Computed values

With r2SCAN with HSE06 band edges, we obtain for N on the O site in cubic yttrium sesquioxide (in the growth regime where the defect forms most readily) a formation energy with Fermi level in mid gap of 1.69 eV.